DFT results

* bare RuAl(110), surface Ru atom (bonded to 6 Al and 4 Ru, and to O and C of the adsorbate; 0.1 Å above the adsorbate-free surface's top heavy atom; one of 4 alike) beside intact adsorbed Cr(CO)6, coverage 1.00 per nm²: r²SCAN ΔSCF on r²SCAN+rVV10 geometries (remark: its lab check passed, but had no case like this; at best metastable, as a reacted form is lower) Ru 3d5/2 binding energy shift relative to the substrate peak 0.33 eV, Ru 3d5/2 core-level shift excluding final-state screening, relative to the same line of the substrate 0.36 eV, final-state (screening) contribution to the Ru 3d5/2 binding energy shift from the substrate line -0.03 eV